r²SCAN predicts that Ba$_{3}$Sc$_{4}$O$_{9}$ [I4/mmm, No. 139] has a density of 4.99 g/cm³, an energy above competing phases of 35 meV/atom and a cohesive energy of 6.47 eV/atom.

r2SCAN+rVV10 gives TlCu2PdO4 [I4/mmm] a density of 8.15 g/cm³, an energy above competing phases of 41 meV/atom, a cohesive energy of 4.05 eV/atom and a states at Fermi level of 0.03 per eV per atom.

r²SCAN gives TaW$_{3}$B$_{4}$ [Pm, No. 6] a density of 15.27 g/cm³, an energy above competing phases of 7 meV/atom, a cohesive energy of 7.58 eV/atom and a states at Fermi level of 0.34 per eV per atom.

r²SCAN predicts that FeRh3C [Pm-3m] has a density of 9.77 g/cm³, a cohesive energy of 5.61 eV/atom and a states at Fermi level of 0.859 per eV per atom.

When V2O3F (rutile, P42/mnm) is measured, the density is 4.57 g/cm³ (X-ray density, X-ray cell). r2SCAN+U predicts that V$_{2}$O$_{3}$F [Imma, No. 74] has a density of 4.45 g/cm³ and an energy above competing phases of -2 meV/atom.

r²SCAN predicts that Fe5O5(OH)3 [Cm] has a density of 4.50 g/cm³, an energy above competing phases of 61 meV/atom, a cohesive energy of 4.71 eV/atom and a states at Fermi level of 0.28 per eV per atom.

PBE predicts that LiAlS$_{2}$ (lithium aluminum disulfide) [Pna2$_{1}$, No. 33] has a density of 2.01 g/cm³, an energy above competing phases of -119 meV/atom and a cohesive energy of 4.09 eV/atom.

When CsCu2I3 (Cmcm) is measured, the density is 5.01 g/cm³ (single crystal). r2SCAN+rVV10 predicts that CsCu$_{2}$I$_{3}$ [I$\bar{4}$, No. 82] has a density of 4.88 g/cm³ and a cohesive energy of 2.94 eV/atom.

PBE predicts that spinel lithium zinc chloride has a density of 2.59 g/cm³, an energy above competing phases of 21 meV/atom and a cohesive energy of 3.00 eV/atom.

r2SCAN+rVV10 predicts that Rb$_{8}$Pd$_{3}$Sb$_{8}$ [C2/m, No. 12] has a density of 4.76 g/cm³, an energy above competing phases of 41 meV/atom, a cohesive energy of 2.76 eV/atom and a states at Fermi level of 0.10 per eV per atom.

r²SCAN predicts that Sc2MnFe2Co [C2/m] has a density of 5.86 g/cm³, an energy above competing phases of 33 meV/atom, a cohesive energy of 4.42 eV/atom and a states at Fermi level of 0.64 per eV per atom.

PBEsol gives L21 MgNi$_{2}$Sn a density of 7.65 g/cm³ and a states at Fermi level of 0.49 per eV per atom.

r²SCAN predicts that CaPd$_{3}$Ga$_{2}$ [P6/mmm, No. 191] has a density of 7.76 g/cm³, an energy above competing phases of -93 meV/atom, a cohesive energy of 4.15 eV/atom and a states at Fermi level of 0.21 per eV per atom.

r²SCAN predicts that KPb$_{5}$F$_{11}$ [Amm2, No. 38] has a density of 7.26 g/cm³, an energy above competing phases of 49 meV/atom and a cohesive energy of 4.00 eV/atom.

r²SCAN predicts that Fe$_{5}$CoGa$_{2}$ [P4/mmm, No. 123] has a density of 8.23 g/cm³, an energy above competing phases of 31 meV/atom, a cohesive energy of 4.34 eV/atom and a states at Fermi level of 0.45 per eV per atom.

Measurements on OsO2 (P42/mnm) find a density of 11.37 g/cm³ (294.55 K, brown form) and a cohesive energy of 5.47 eV per atom (heats of formation). PBE predicts that OsO2 [P42/mnm] has a density of 11.33 g/cm³, an energy above competing phases of 2 meV/atom, a cohesive energy of 5.78 eV/atom and a states at Fermi level of 0.47 per eV per atom.